Crystal & System & Theory & Remark & Result \\
\hline
gaseous ZnH(SiMe3) & name: hydrido(trimethylsilyl)zinc & ωB97M-V without VV10//ωB97X-D3(BJ) & - & dipole moment 0.96 D \\
gaseous SiHF & name: fluorosilylene & ωB97M-V without VV10//ωB97X-D3(BJ) & - & dipole moment 1.05 D; mean static electronic polarizability 4.79 Å³ \\
gaseous PtCl2(tmeda) & tmeda: tetramethylethylenediamine & PBE0-D3(BJ) & - & dipole moment 11.23 D; HOMO energy -6.10 eV; calculated HOMO-LUMO gap 5.39 eV; zero-point energy 607.3 kJ/mol; standard entropy at 298 K 484 J/(mol K); harmonic wavenumber of the strongest infrared band 3026 cm-1 \\
gaseous CoHI(CO)2(NO) & - & ωB97X-D3(BJ) & spin-contaminated & dipole moment 3.54 D \\
an isolated pair of neutral Al and Xe atoms & lowest electronic state found, positive if the Xe end is positive & scalar-relativistic r²SCAN & - & dipole moment (2 Å apart) 4.88 D; dipole moment (2.2 Å apart) 4.36 D; dipole moment (2.4 Å apart) 3.71 D; dipole moment (2.6 Å apart) 3.04 D; dipole moment (2.8 Å apart) 2.41 D; dipole moment (3 Å apart) 1.85 D \\
gaseous InF3(NHMe2) & name: (dimethylamine)trifluoroindium & ωB97M-V without VV10//ωB97X-D3(BJ) & - & dipole moment 6.49 D \\
Zr + Tl system (two neutral atoms in free space) & positive sign corresponds to δ+ on Tl, lowest electronic state obtained & scalar-relativistic r²SCAN & - & dipole moment (0.35 Å apart) -3.70 D; dipole moment (0.4 Å apart) -4.17 D; dipole moment (0.45 Å apart) -1.07 D; dipole moment (0.5 Å apart) -2.23 D; dipole moment (0.6 Å apart) -5.79 D; dipole moment (0.7 Å apart) -5.42 D \\
gaseous IrO4 & name: iridium tetroxide & ωB97M-V without VV10//ωB97X-D3(BJ) & - & dipole moment 0.00 D \\
gaseous In(NMe2) & name: (dimethylamido)indium & ωB97M-V without VV10//ωB97X-D3(BJ) & - & dipole moment 0.34 D \\
gaseous SnCl4(SMe2) & - & PBE0-D3(BJ) & - & dipole moment 6.29 D; HOMO energy -8.15 eV; calculated HOMO-LUMO gap 5.30 eV; zero-point energy 216.8 kJ/mol; standard entropy at 298 K 495 J/(mol K); harmonic wavenumber of the strongest infrared band 367 cm-1 \\
gaseous Ti(SH)3 & name: tris(sulfanyl)titanium & ωB97M-V without VV10//ωB97X-D3(BJ) & - & dipole moment 1.09 D \\
gaseous HfCpMe2 & name: (cyclopentadienyl)dimethylhafnium & ωB97M-V without VV10//ωB97X-D3(BJ) & - & dipole moment 1.48 D \\
gaseous [InCl3]2 & name: indium trichloride dimer & ωB97M-V without VV10//ωB97X-D3(BJ) & - & dipole moment 0.00 D \\
Zn + I system (two neutral atoms in free space) & positive sign corresponds to δ+ on I, lowest electronic state obtained & scalar-relativistic r²SCAN & - & dipole moment (1.3 Å apart) 1.34 D; dipole moment (1.4 Å apart) 1.17 D; dipole moment (1.5 Å apart) 0.98 D; dipole moment (1.6 Å apart) 0.79 D; dipole moment (1.8 Å apart) 0.34 D; dipole moment (2 Å apart) -0.26 D \\
gaseous Ru(C11H19Si)2 (C11H19Si has SMILES CC(C)(C)[Si](C)(C)[c-]1cccc1) & from the crystal with space group Pbcn, 4 formula units per primitive cell, hypothetical packing copied from the Fe analogue & rev-vdW-DF2 & - & dipole moment 0.23 D; mean Ru-C bond length 2.185 Å \\
gaseous Sn(iPr-amd)2 & iPr-amd: N,N'-diisopropylacetamidinato & PBE0-D3(BJ) & - & dipole moment 1.83 D; HOMO energy -5.48 eV; calculated HOMO-LUMO gap 5.20 eV; zero-point energy 1283.8 kJ/mol; standard entropy at 298 K 734 J/(mol K); harmonic wavenumber of the strongest infrared band 1596 cm-1 \\